DFT results

Formula; Space group; System; Method; Remark; Defect formation energy [eV]
In5As3S3; Pm; neutral V(As) center (site 2 of 2), pure-element reservoirs, 33-atom supercell; HSE06; doubtful: it includes the strain energy of another functional's geometry; 2.9